Simulation summary

According to DFT-r2SCAN, TiMn3 [C2/m] has an energy above the convex hull of 131 meV atom⁻¹.
According to r2SCAN+rVV10, Ba₄AuAsI₂ [P2/m] has an energy above the convex hull of 44 meV atom⁻¹, an atomisation energy per atom of 3.77 eV/atom, a total DOS at the Fermi energy of 0.21 per eV per atom, a bare Sommerfeld coefficient of 3.92 mJ/(mol K²), a crystal density of 5.42 g cm⁻³ and an energy of formation including the spin-orbit interaction of -1.437 eV/atom.
At the DFT-r2SCAN level, NiPt₅P [P4/mmm] shows an energy above the convex hull of 11 meV atom⁻¹, a total DOS at the Fermi energy of 0.48 per eV per atom and a bare Sommerfeld coefficient of 7.91 mJ/(mol K²).
According to DFT-r2SCAN, RbC₆O₂Br₄ [P2₁2₁2₁] has an energy above the convex hull of 343 meV atom⁻¹ and an atomisation energy per atom of 4.72 eV/atom.
According to DFT-r2SCAN, Sr2In17 [R-3m] has an energy above the convex hull of 40 meV atom⁻¹.
At the DFT-r2SCAN level, MgIn12Ga7 [R-3] shows an energy above the convex hull of 60 meV atom⁻¹.
According to DFT-r2SCAN, Na₃U₂NpN₆ [C2/m] has an energy above the convex hull of 12 meV atom⁻¹.
According to DFT-r2SCAN, Y8PdAu2 [C2/m] has an energy above the convex hull of 59 meV atom⁻¹, a total DOS at the Fermi energy of 0.76 per eV per atom and a bare Sommerfeld coefficient of 19.6 mJ/(mol K²).
At the DFT-r2SCAN level, Ce2H4Se [R-3m] shows an energy above the convex hull of 0.0 meV atom⁻¹, an atomisation energy per atom of 3.93 eV/atom and a crystal density of 5.87 g cm⁻³.
At the DFT-r2SCAN level, Ba₈Ni₆N₇ [C2/c] shows an energy above the convex hull of 4 meV atom⁻¹.
At the r2SCAN+rVV10 level, Sc₄Bi₃ [I4̄3d] shows an energy above the convex hull of 17 meV atom⁻¹.
At the DFT-r2SCAN level, Sm₂MgGe₂ [P4/mbm] shows an energy above the convex hull of 0.0 meV atom⁻¹.